Calculated properties

formula	symmetry	system	functional	remark	result
β-lutetium disilicate	-	pressurized to 4.5 GPa	DFT-r2SCAN	-	electron effective mass 0.49 m₀
CoPtAl2	R3	-	DFT-HSE06	doubtful: it includes the strain energy of another functional's geometry	energy per atom referenced to the P21 atomic arrangement 190.3 meV per atom
CrAl	Fd-3m	+3% biaxial strain in the (110) plane	DFT-PBEsol	-	average volume per atom 13 Å3/atom
Cd2Mg2Sr	#139	-	rev-vdW-DF2	-	average DOS within approximately ±0.2 eV of the Fermi level 0.576 states/eV per atom
IrN2	Pnnm	-	MACE-MPA-0 (machine-learned potential)	-	heat of formation 0.4 eV atom⁻¹
Pt5Pd3Cr2	#6	alternating spin-up and spin-down (001) planes	DFT-r2SCAN	-	density ρ 15.63 g/cm³; average nearest-neighbor distance 2.741 Å
Cu2GeS3 (copper germanium sulphide)	#44	-	PBEsol+D3(BJ)	-	average DOS within approximately ±0.2 eV of the Fermi level 0.093 states/eV per atom
C10H2I2O2S2	#14	-	DFT (LDA)	-	theoretical direct gap Eg,dir 0.959 eV